Calculated properties

formula & space group & theory & remark & electron band mass [m_e] \\
\hline
Sc$_{4}$Te$_{5}$Se & C2, no. 5 & PBEsol & doubtful: the gap is so narrow that the bands may be inverted & 0.64 \\
Mg$_{2}$CdZnO$_{4}$ & Amm2, no. 38 & r2SCAN & - & 0.27 \\
Mg4MnSe2Te3 & Imm2 & PBEsol & not the ground state & 3.28 \\
MgHf$_{2}$O$_{5}$ & Cmcm, no. 63 & PBEsol & - & 0.48 \\